Formula  Space group  Method  Result
InPd₄  #87  r²SCAN  density 11.40 g/cm³; energy above competing phases -17 meV/atom; cohesive energy 4.17 eV/atom; states at Fermi level 0.40 per eV per atom
CsGdO₄Si  #82  r²SCAN  density 4.03 g/cm³; cohesive energy 5.99 eV/atom
Fe₃O₆Ti  #1  r2SCAN+U  net magnetic moment 0.90 μB/atom
AsGe₂SbTe₅  #156  r2SCAN+D4  volume 28.7 Å³/atom